Computed values

r2SCAN with HSE06 band edges predicts that Y on the Ge site (Y_Ge) in zinc blende GeSi (#216) (remark: not converged with the cell's size; this method missed its lab check on levels) has a zero phonon line (electron capture at charge 0) of 0.77 eV, a relaxation energy (electron capture at charge 0) of 0.20 eV, a mean phonon energy (electron capture at charge 0) of 22 meV, a lower bound on the Huang Rhys factor (electron capture at charge 0) of 9.4, a classical barrier to nonradiative capture (electron capture at charge 0) of 0.39 eV and an emission width at 300 K (electron capture at charge 0) of 0.25 eV.

r2SCAN+rVV10//rev-vdW-DF2 predicts that adsorbed BH2F on Ru(0001) (remark: the same calculation in rev-vdW-DF2 missed its lab check; a bond is so stretched that an adsorbate may be little more than its pieces) has an adsorption energy (negative if bound) of -2.56 eV and a formation energy (against BH3(g), HF(g) and H2(g)) of -3.99 eV.

r2SCAN+rVV10 predicts that a surface Ru atom (bonded to H, 6 Al and 4 Ru; level with the adsorbate-free surface's top heavy atom) beside intact adsorbed AlEt3 on pristine RuAl (110) facet (adsorption density 1.00 nm⁻²) has a bond length Ru-H of 2.02 Å, a shortest bond length Ru-Al of 2.55 Å, a longest bond length Ru-Al of 2.61 Å, a shortest bond length Ru-Ru of 2.96 Å and a longest bond length Ru-Ru of 3.04 Å.

transition-state theory on rev-vdW-DF2//r2SCAN+rVV10 gives the reaction [C6H5N]H* + Hf(NMe2)4 → [C6H5N]Hf(NMe2)3* + HNMe2 (Hf(NMe2)4 = tetrakis(dimethylamido)hafnium) at a full inhibitor layer of aniline (bound by aniline → C6H6N* + H*; 4.5 per nm²), less one molecule per cell, on clean TiSi2(001) with the C54 structure (supercell area 1.57 nm², p_gas = 10 Pa) (remark: not checked against measurements; the slab has a lower form; with estimated vibrations) a Arrhenius activation energy of the reaction from the adsorbed state (250 °C) of 1.65 eV and a log10 of the rate constant of the reaction from the adsorbed state in s⁻¹ (250 °C) of -7.7.

r2SCAN+rVV10 gives the etch step (*Si)GeHF2 + HF(g) → *SiH + GeHF3(g) (HF breaking the last Ge-Si back bond) on Si(111):H (1 H per top Si) (lateral cell size: 1.15 nm²) (remark: its k-points omit Γ, so the gap may be too wide) a highest occupied level of the slab (before the step, relative to vacuum) of -5.51 eV, a lowest unoccupied level of the slab (before the step, relative to vacuum) of -4.08 eV and a highest occupied level of the slab (after the step, with any gaseous product gone, relative to vacuum) of -5.05 eV.

r2SCAN+rVV10 predicts that pseudomorphic Ta on Pt(110) (2 monolayers) (remark: the program warned about an electronic state; the slab's magnetism may be an artefact) has a work function of 4.19 eV, a shortest distance from the first layer to substrate Pt of 2.72 Å, a Bader charge per atom of the first layer of 0.87 e, a magnitude of the top layer's Hirshfeld spin moment per atom of 0.44 μB and a top layer's d-band centre relative to the Fermi level of 0.94 eV.

RPBE ΔSCF on r2SCAN+rVV10 geometries predicts that a surface Rh atom (bonded to 9 Rh, and to C of the adsorbate; 0.1 Å above the adsorbate-free surface's top heavy atom; one of 2 alike) beside intact adsorbed CF2 on bare Rh(111) (coverage 1.01 per nm²) (remark: its lab check passed, but had no case like this) has a core-level Rh 3d5/2 binding energy (from the Fermi level, calibrated to one measured line) of 307.05 eV and a core-level Rh 3d5/2 binding-energy shift (relative to the substrate's own line) of -0.17 eV.

rev-vdW-DF2 predicts that the reaction Ni(Me-amd)2* + H* → Ni(Me-amd)* + HMe-amd* on Ni/Si-terminated NiSi(111) (HMe-amd: N,N'-dimethylacetamidine, Me-amd: N,N'-dimethylacetamidinate) (remark: this method missed its lab check) has an activation barrier from the separately adsorbed reactants of 1.67 eV.

PBEsol on r2SCAN+rVV10 geometries gives the Al(111)/w-Al0.67Sc0.33N(0001)/Al(111) capacitor in short circuit (8 cation planes thick, ordered alloy with zigzag chains of the rarer cation, fcc Al strained to fit the film, abrupt single-domain model, with 1 N removed and 1 O added for each outermost cation at its top interface, at the top electrode) (remark: the same calculation in r2SCAN+rVV10 missed its lab check; an electrode reconstructed; carriers spilled into the film in r2SCAN+rVV10, so barriers and fields reflect a pinned band edge, not the interface; includes any change in the interface's bonding) a change in the electron barrier on polarization switching (pointing away from the electrode minus toward it) of 0.88 eV.

HSE06-D3//r2SCAN+rVV10 gives EtSH adsorbed on hydroxylated monoclinic HfO2(001), with 7.6 bridging OH per nm² (intact molecule, surface coverage 0.95 nm^-2) (remark: not checked against measurements) an adsorption energy (negative if bound) of -0.97 eV.

detailed balance with unit sticking on rev-vdW-DF2 gives CO adsorbed on Mo(110) (remark: this method missed its lab check on binding energies) a log10 of the desorption rate constant in s⁻¹ (200 °C) of -4.7, a log10 of the desorption rate constant in s⁻¹ (300 °C) of -1.1 and a log10 of the desorption rate constant in s⁻¹ (400 °C) of 1.4.

PBE0-D3(BJ)//ωB97X-D3(BJ) predicts that the gas-phase ion-pair formation e⁻ + OMCTS → C7H21O4Si4⁺ (SMILES C[Si]1O[Si](C)(C)O[Si](C)(C)O[Si](C)(C)O1) + CH3⁻ + e⁻ (parent molecule: octamethylcyclotetrasiloxane) (remark: not checked against measurements) has a thermochemical threshold energy at 0 K of 9.60 eV.

RPBE at r2SCAN's lattice predicts that the N-P pair (N_i–P_Si) in 4H-carborundum (#186) (4H, q = 0, Cs symmetry) has a bond length N-C (at the defect) of 1.424 Å and a bond length P-N (at the defect) of 1.582 Å.

r2SCAN-D4//ωB97X-D3(BJ) predicts that the reaction SnFCl(g) + e⁻ → SnF⁻(g) + Cl(g) (remark: not checked against measurements) has a thermochemical threshold energy at 0 K of 2.87 eV.

PBEsol ΔSCF on r2SCAN geometries gives Pt on Hf's site in HfZrO4 (Pc) (polar orthorhombic phase, Hf and Zr in alternate (001) planes, charge 0, atom: Pt with 6 O at 2.00 to 2.11 Å, part of the defect) (remark: such values missed their lab check, which had only other elements) a core-level Pt 4f binding-energy shift (relative to Pt on Hf's site at charge -2) of 2.15 eV.

LAK on r2SCAN geometries predicts that the 60 Ga atoms in non-crystalline In-Ga oxide of metal composition In:Ga = 1:5 (non-defective cell, melt-quench realization 1) (remark: such values missed their lab check; a learned potential made the glass) has a mean size of the quadrupole coupling C_Q of ⁷¹Ga (over all) of 16.3 MHz, a mean size of the quadrupole coupling C_Q of ⁷¹Ga (over the 31 bonded to 4 O) of 16.6 MHz, a mean size of the quadrupole coupling C_Q of ⁷¹Ga (over the 25 bonded to 5 O) of 16.7 MHz and a mean size of the quadrupole coupling C_Q of ⁷¹Ga (over the 4 bonded to 6 O) of 11.5 MHz.